Calculated properties

formula; symmetry; system; theory; remark; result
TiZnGa2; P4/mmm; (111) surface; r²SCAN; -; workfunction 4.56 eV
La5W2O12; C2/m; -; r²SCAN; -; "elongation ratio of the Wulff shape 1.07; ECS flatness 1.247; percentage of total facet area from the dominant form in the equilibrium morphology 54 %; Wulff-shape surface energy Σγ_hkl A_hkl/ΣA_hkl 0.92 J m-2; formation energy at a particle size of 5 nm -3.165 eV atom⁻¹; Wulff shape sphericity Ψ 0.89"
orthorhombic Gd2Ru2In; Immm; -; r²SCAN; the magnetic order is undecided; total magnetic moment per atom 2.84 μB per atom
monoclinic Sc6AsSe3; P2_1/m; -; r²SCAN; -; "volumetric mass density 4.48 g/cm3; energy above the convex hull of competing phases 88 meV/atom; cohesive energy of the solid 4.82 eV atom⁻¹; DOS(E_F) 0.52 per eV per atom"
chalcopyrite CdSnSb2 (114) surface; -; -; r2SCAN+rVV10; -; surface formation energy 0.63 J m-2
hexagonal V4AlGeC2; P-6m2; -; GGA-PBEsol; -; "shear modulus 131 GPa; E-modulus 322 GPa"
HgGa2O4; Fd-3m; -; HSE06; -; "calculated direct band gap 2.18 eV; calculated E_g^SOC 2.10 eV"
tetragonal Fe5Ni3 (201) surface; P4/mmm; -; r²SCAN; -; surface formation energy 2.26 J m-2